Calculated properties

When Mg₅Tl₂In₁₂Si₅Sb₄P₂₀ [C2] is calculated with r2SCAN, the mean atomic volume is 25.3 Å3/atom.
When W₇Te₁₂S₁₄ (0001) [P3] is calculated with r2SCAN, the surface formation energy is 0.03 J/m2.
We ran r2SCAN on TaMo₂Te₅I [Pmmn] and found that its elastic shear modulus is 21 GPa and its Young's modulus E is 50 GPa.
We ran HSE06 on Ga₂GeO₅ [P1̄] and found that its calculated minimum direct energy gap is 4.70 eV.